{"compound": "orthorhombic Mg2In2IBr3Cl2", "space_group": "Fmmm, no. 69", "method": "DFT-HSE06", "remark": "doubtful: the cell and its end members may not have kept one structure", "energy of mixing from MgInBr2Cl and MgInI2Cl in the P4/mmm structure [meV/atom]": 6.173}